When a RbO(1 0 0) slab (Immm, orthorhombic) (4.2 Å film) is calculated with PBE, the calculated minimum direct band gap is 0.872 eV.